First-principles data

The (100) surface plane of TiWO₃ (No. 12) (20.8 Å film) was studied in HSE, where its calculated band gap equals 0.0 eV. antifluorite Mg₂Si was studied in GW (G0W0@HSE06), where its calculated band gap equals 0.6 eV. As measured, it has a band gap of 0.79 eV.